{"formula": "monoclinic HfO2", "sg": "P2_1/c, monoclinic", "case": "Sc substitutional on Hf, charge state +1, total spin 1, approximate point group C1", "xc": "PBEsol on HSE06 geometries", "remark": "a lower, rearranged state exists", "net spin magnetization summed over all Hf sites [electrons]": -0.05, "net spin magnetization summed over all O sites [electrons]": 2.07, "net spin magnetization summed over all Sc sites [electrons]": -0.01}
{"formula": "HfSiO4", "sg": "I41/amd", "case": "Si on Hf's site next to a vacancy of Hf, charge -1, spin 1/2, about C1 symmetry", "xc": "PBEsol on HSE06 geometries", "net spin magnetization summed over all Hf sites [electrons]": -0.01, "net spin magnetization summed over all O sites [electrons]": 1.02, "net spin magnetization summed over all Si sites [electrons]": -0.01}
{"formula": "alpha-quartz SiO2", "sg": "P3_221, trigonal", "case": "Hf substitutional on Si complexed with a S substitutional on O, +1 charge state, S = 1/2, symmetry close to C1", "xc": "r2SCAN on HSE06 geometries", "net spin magnetization summed over all Hf sites [electrons]": -0.01, "net spin magnetization summed over all O sites [electrons]": 0.15, "net spin magnetization summed over all S sites [electrons]": 0.85, "net spin magnetization summed over all Si sites [electrons]": 0.00}
{"formula": "ordered Hf0.5Zr0.5O2", "sg": "Pc, monoclinic", "case": "Mn substitutional on Hf, polar orthorhombic phase, Hf and Zr on alternating (001) planes, -1 charge state, spin S = 2, ≈C1 symmetry", "xc": "r2SCAN on HSE06 geometries", "net spin magnetization summed over all Hf sites [electrons]": 0.01, "net spin magnetization summed over all Mn sites [electrons]": 3.81, "net spin magnetization summed over all O sites [electrons]": 0.15, "net spin magnetization summed over all Zr sites [electrons]": 0.03}
{"formula": "bixbyite In2O3", "sg": "Ia-3", "case": "Hf on In's site next to Mg on In's site, charge +1, spin 1/2, on the In site with 6 O at a mean 2.18 Å and the In site with 6 O at a mean 2.19 Å, about C1 symmetry", "xc": "HSE", "net spin magnetization summed over all Hf sites [electrons]": 0.00, "net spin magnetization summed over all In sites [electrons]": -0.03, "net spin magnetization summed over all Mg sites [electrons]": 0.00, "net spin magnetization summed over all O sites [electrons]": 1.03}
{"formula": "baddeleyite (ZrO2)", "case": "Hf substitutional on Zr complexed with a Nb substitutional on Zr, charge state -1, total spin 1, approximate point group C1", "xc": "r2SCAN on HSE06 geometries", "net spin magnetization summed over all Hf sites [electrons]": 0.01, "net spin magnetization summed over all Nb sites [electrons]": 1.39, "net spin magnetization summed over all O sites [electrons]": 0.42, "net spin magnetization summed over all Zr sites [electrons]": 0.18}